At the r2SCAN+rVV10 level, B3AsSe2 in R3m shows a shear modulus μ of 44 GPa and a Young's modulus E of 106 GPa.
According to r²SCAN, SmAcBe2O5 in Cc has a shear modulus μ of 79 GPa and a Young's modulus E of 199 GPa.
According to PBEsol, PdP3 in Im-3 has a shear modulus μ of 60 GPa and a Young's modulus E of 156 GPa.
At the r2SCAN+rVV10 level, KZnAs in P63/mmc shows a shear modulus μ of 28 GPa and a Young's modulus E of 67 GPa.
At the r2SCAN+D4 level, Pt3AsTe in R-3m shows a shear modulus μ of 29 GPa and a Young's modulus E of 78 GPa.
At the r2SCAN+U level, Sr2La2TaNbV2O12 in Pc shows a shear modulus μ of 79 GPa and a Young's modulus E of 203 GPa.
At the r²SCAN level, ScSe2 in C2/m shows a shear modulus μ of 28 GPa and a Young's modulus E of 69 GPa.
At the r²SCAN level, KBaYMoO6 in F-43m shows a shear modulus μ of 80 GPa and a Young's modulus E of 202 GPa.